Simulation summary

Q: What does DFT (r2SCAN) give for Na3Mn2TaS6 in C2/m?
A: The electron DOS effective mass is 2.2 mₑ, the N_c at 300 K is 8.3e+19 cm^-3, the energy separation to the next conduction band of the same spin is 0.32 eV, the effective mass of a hole (m*_h) is 1.1 mₑ, the hole DOS effective mass is 1.1 mₑ and the N_v at 300 K is 2.9e+19 cm^-3.

Task: estimate the r²SCAN+rVV10 result for K2MgBr3F in Immm.
Answer: electron DOS effective mass 0.36 mₑ, N_c at 300 K 5.5e+18 cm^-3, energy separation to the next conduction band 1.11 eV, effective mass of a hole (m*_h) 1.4 mₑ, hole DOS effective mass 2.3 mₑ and N_v at 300 K 8.8e+19 cm^-3

Q: What does DFT (r2SCAN) give for La2GeMoO8 in I-4?
A: The electron DOS effective mass is 6.0 mₑ, the N_c at 300 K is 3.7e+20 cm^-3, the energy separation to the next conduction band is 0.02 eV, the effective mass of a hole (m*_h) is 5.6 mₑ, the hole DOS effective mass is 14 mₑ and the N_v at 300 K is 1.3e+21 cm^-3.

Task: estimate the r²SCAN+rVV10 result for Eu4OBr6 in P63mc.
Answer: electron DOS effective mass 0.20 mₑ, N_c at 300 K 2.3e+18 cm^-3, energy separation to the next conduction band of the same spin 0.18 eV, ΔE from CBM to opposite-spin CBM 0.46 eV, hole DOS effective mass 17 mₑ and N_v at 300 K 1.7e+21 cm^-3

Q: What does DFT (r2SCAN) give for NaO2 in Pbca?
A: The electron DOS effective mass is 2.1 mₑ, the N_c at 300 K is 7.4e+19 cm^-3, the energy separation to the next conduction band of the same spin is 0.25 eV, the ΔE from CBM to opposite-spin CBM is 4.41 eV, the effective mass of a hole (m*_h) is 5.1 mₑ and the hole DOS effective mass is 5.1 mₑ.

Q: What does r²SCAN+U give for elpasolite-type K2LiFeF6 in Fm-3m?
A: The electron DOS effective mass is 25 mₑ, the N_c at 300 K is 3.1e+21 cm^-3, the energy separation to the next conduction band of the same spin is 0.00 eV, the effective mass of a hole (m*_h) is 2.9 mₑ, the hole DOS effective mass is 4.6 mₑ and the N_v at 300 K is 2.5e+20 cm^-3.

Task: estimate the DFT (r2SCAN) result for SrAlSiH in P3m1.
Answer: electron DOS effective mass 1.8 mₑ, N_c at 300 K 5.8e+19 cm^-3, energy separation to the next conduction band 1.40 eV, effective mass of a hole (m*_h) 0.69 mₑ, hole DOS effective mass 0.93 mₑ and N_v at 300 K 2.3e+19 cm^-3

Q: What does r²SCAN+rVV10 give for C8H12Cl2N2O2 in P-1?
A: The electron DOS effective mass is 6.7 mₑ, the N_c at 300 K is 4.3e+20 cm^-3, the energy separation to the next conduction band is 0.05 eV, the effective mass of a hole (m*_h) is 6.6 mₑ, the hole DOS effective mass is 9.6 mₑ and the N_v at 300 K is 7.4e+20 cm^-3.

Task: estimate the r²SCAN+rVV10 result for Rb2MoSe4 in Pnma.
Answer: electron DOS effective mass 1.0 mₑ, N_c at 300 K 2.5e+19 cm^-3, energy separation to the next conduction band 0.16 eV, effective mass of a hole (m*_h) 1.2 mₑ, hole DOS effective mass 1.6 mₑ and N_v at 300 K 4.9e+19 cm^-3

Task: estimate the DFT (r2SCAN) result for Ag2Sc2GeO6 in C2/m.
Answer: electron DOS effective mass 0.67 mₑ, N_c at 300 K 1.4e+19 cm^-3, energy separation to the next conduction band 1.36 eV, effective mass of a hole (m*_h) 1.6 mₑ, hole DOS effective mass 1.6 mₑ and N_v at 300 K 5e+19 cm^-3

Task: estimate the r²SCAN+rVV10 result for Rb2Pb3Cl8 in C2/m.
Answer: electron DOS effective mass 0.74 mₑ, N_c at 300 K 1.6e+19 cm^-3, energy separation to the next conduction band 0.83 eV, effective mass of a hole (m*_h) 6.9 mₑ, hole DOS effective mass 8.5 mₑ and N_v at 300 K 6.2e+20 cm^-3

Q: What does r²SCAN+rVV10 give for Sr4GeP4 in P-43n?
A: The electron DOS effective mass is 2.1 mₑ, the N_c at 300 K is 7.4e+19 cm^-3, the energy separation to the next conduction band is 0.00 eV, the effective mass of a hole (m*_h) is 1.2 mₑ, the hole DOS effective mass is 2.4 mₑ and the N_v at 300 K is 9.3e+19 cm^-3.

Q: What does r²SCAN+rVV10 give for Ca(SH)Br in P63mc?
A: The electron DOS effective mass is 2.1 mₑ, the N_c at 300 K is 7.8e+19 cm^-3, the energy separation to the next conduction band is 0.11 eV, the effective mass of a hole (m*_h) is 2.5 mₑ, the hole DOS effective mass is 3.9 mₑ and the N_v at 300 K is 1.9e+20 cm^-3.

Q: What does DFT (r2SCAN) give for Li2MgCdCl6 in R3?
A: The electron DOS effective mass is 0.57 mₑ, the N_c at 300 K is 1.1e+19 cm^-3, the energy separation to the next conduction band is 2.65 eV, the effective mass of a hole (m*_h) is 3.6 mₑ, the hole DOS effective mass is 9.1 mₑ and the N_v at 300 K is 6.9e+20 cm^-3.

Task: estimate the DFT (r2SCAN) result for Li5NpO6 in C2/m.
Answer: electron DOS effective mass 46 mₑ, N_c at 300 K 7.8e+21 cm^-3, energy separation to the next conduction band 0.76 eV, effective mass of a hole (m*_h) 2.0 mₑ, hole DOS effective mass 4.1 mₑ and N_v at 300 K 2.1e+20 cm^-3

Q: What does r²SCAN+rVV10 give for C5H3Br2N in Pnma?
A: The electron DOS effective mass is 6.0 mₑ, the N_c at 300 K is 3.6e+20 cm^-3, the energy separation to the next conduction band is 0.00 eV, the effective mass of a hole (m*_h) is 1.9 mₑ, the hole DOS effective mass is 3.8 mₑ and the N_v at 300 K is 1.8e+20 cm^-3.